Dy2O3 [Ia-3], Br on O's site by DFT (r2SCAN) (remark: this charge state isn't settled) => d_NN(Br–Dy) at q = 0 2.58 Å, off-center displacement of Br (charge state 0) 0.46 Å